| Compound | Symmetry | Case | Functional | Remark | Result |
|---|---|---|---|---|---|
| Pt4TiSi3 | Cmm2, no. 35 | - | PBEsol | doubtful: the cells may differ in a second way, such as a distortion that only some of them made, so their differences needn't come from the stated change | average volume per atom 14.7 A^3/atom |
| (100)-oriented Ag8Ge surface | I4/mmm, no. 139 | 4.3 Å thick film | HSE06 | doubtful | density of states N(E) averaged over approximately EF ± 0.2 eV 0.304 states/eV per atom |
| Sn2Ge3STe4 | Cm, no. 8 | - | PBEsol | doubtful: the cells may differ in a second way, such as a distortion that only some of them made, so their differences needn't come from the stated change | cell length a 7.390 angstrom; b 4.196 angstrom; lattice parameter c 17.29 angstrom; mean nearest-neighbour distance 2.789 angstrom |
| Rb2NaMnF6 | - | (100) film, about 12 Å thick, with Br for the outermost F | r2SCAN | doubtful | E_vac − EF 5.24 eV |
| MoTlOI4 | C2 | sheet, 1 layer | LDA | not the ground state | net magnetic moment μ 0.13 μ_B/atom |
| BaS2O | Aea2 | - | HSE06 | doubtful: the cell and its end members may not have kept one structure | mixing enthalpy with respect to Aea2 BaO3 and Aea2 BaS3 90.18 meV per atom |
| MgZn7S4Se4 | P3m1, no. 156 | I incorporated on the Se sublattice (site 3 of 4), 25% I doping | PBEsol | doubtful | net spin magnetic moment per cell 0.469 μ_B; largest local spin magnetic moment μ_spin 0.103 μ_B |
| Pd6Au5Al | Immm | neutral Pd vacancy (next to 2 Al, 6 Au and 5 Pd), 24-atom cell | r2SCAN | - | avg. 1NN radial relaxation around the defect (+ outward, − inward) -0.039 angstrom; maximum host-atom displacement 0.203 angstrom |
| TaSn4S5Se5 | Cm | sheet, 1 layer | rVV10 | doubtful | E_vac − EF 5.58 eV |
| In7NP3As3 | Imm2, no. 44 | neutral As-on-P antisite defect (site 1 of 3), vs. pure elements, 28 atoms/cell | PET-OMat-S (machine-learned potential) | - | energy of formation 0.05 eV |
| GeSi5 | P2/c, no. 13 | - | HSE06 | - | cell length a 5.476 angstrom; b 5.476 angstrom; lattice parameter c 8.656 angstrom; ρ 2.874 g/cm3; mean nearest-neighbour distance 2.363 angstrom; conventional unit cell angle β 108.4 degrees |
| (110)-oriented YAuCuIn surface | F-43m, no. 216 | 7.1 Å thick film | PBEsol | - | density of states N(E) averaged over approximately EF ± 0.2 eV 0.585 states/eV per atom |